Calculated properties

A 2D sheet of AlIn4GaSe6 was studied in HSE03 (remark: doubtful: it includes the strain energy of another functional's geometry), where its ΔE_mix vs. isostructural 2D In5GaSe6 and 2D Al5GaSe6 equals -0.073 meV per atom.